Simulation summary

ZrTa3C4 [R-3m], neutral Zr vacancy, 32-atom cell, from the pure elements | MACE-MPA-0 (machine-learned potential) | formation energy 5.64 eV
Al<sub>6</sub>NbTi<sub>5</sub> [Immm], neutral Al monovacancy (next to 4 Al, 1 Nb and 7 Ti), pure-element reservoirs, 36-atom supercell | DFT (PBEsol) | formation energy 2.94 eV